Computed values

crystal & case & method & remark & dopant site energy relative to the mid-film position (negative = more stable) [eV per Al] \\
\hline
freestanding (001)-oriented monoclinic HfO2 (P21/c) thin film with a thickness of 6 cation layers & 2×1 cell, bare, doped with 1 Al for Hf and 1 interstitial H per 53 Å² cell, dopants in the second cation layer & PBEsol on r2SCAN+rVV10 geometries & the same calculation in r2SCAN+rVV10 missed its lab check & -0.326 \\
Pca2_1 ZrO2 (100) slab in vacuum (6 cation layers) & clean 1×2 slab, polar direction c, 1 V_O and 2 substitutional Al on Zr sites per 51 Å² cell, dopants in cation layer 2 (surface = 1) & LDA on r2SCAN+rVV10 geometries & the same calculation in r2SCAN+rVV10 missed its lab check; the doped film is only metastable; includes the doped film's leaving its phase with the dopants in the middle & 0.024 \\